Computed values

SG4 predicts that ordered RbAuSe0.5Te0.5 (010) (space group #38) (14.0 Å thick layer) (remark: doubtful: the cells may differ in a second way, such as a distortion that only some of them made, so their differences needn't come from the stated change) has an ionization energy of 4.26 eV.
r²SCAN predicts that a (100) film of AlBiO3 (about 8 Å thick, orientation given in the ordered crystal's axes, with yttrium in place of the outermost bismuth) has an ionization energy of 6.16 eV.
r²SCAN gives the (100) surface of VCu3O6 (space group Cmc21) (7.9 Å film) an ionization energy of 6.95 eV.
TASK gives BeSb2Si (110) (space group #122) (12.3 Å thick layer) an ionization energy of 4.82 eV.
GGA-PBEsol predicts that the (110) surface of ZrSnTe4 (space group Imma) (8.4 Å film) has an ionization energy of 5.24 eV.
HISS predicts that a sheet of O3Sn2Zn (space group #59) (number of layers: 2) has an ionization energy of 5.08 eV.
SCAN+rVV10 predicts that CdKNaS4Sn (100) (space group #82) (17.4 Å thick layer) has an ionization energy of 6.24 eV.
HISS predicts that the (010) surface of In2Al3P4Sb (space group Cm) (8.2 Å film) has an ionization energy of 6.09 eV.
HSE12 predicts that the (11-20) surface of Hg2Zn3Se3Te2 (space group R3m) (4.2 Å film) has an ionization energy of 6.18 eV.
r2SCAN+D3(BJ)+SOC gives GaIn2NSb2 (11-20) (space group #156) (10.3 Å thick layer) an ionization energy of 4.47 eV.
HSE predicts that La2O6ScTi (010) (space group #14) (8.5 Å thick layer) has an ionization energy of 3.72 eV.
HSE12 predicts that a (0001) film of Li2NiO2 (~10 Å thick) has an ionization energy of 4.38 eV.